Calculated properties

Pt$_{2}$Si$_{3}$ [P6$_{3}$/mmc], +2.4% (0001) biaxial strain by DFT (PBE) (remark: without LO-TO splitting) -> top optical phonon 322 cm-1
TaRu2Al [P4/mmm] by r2SCAN meta-GGA (remark: without LO-TO splitting) -> top optical phonon 369 cm-1